Compound	Space group	Functional	Volume [Å³ per atom]
ordered AlAs0.5Sb0.5	#160	GGA-PBEsol	26.0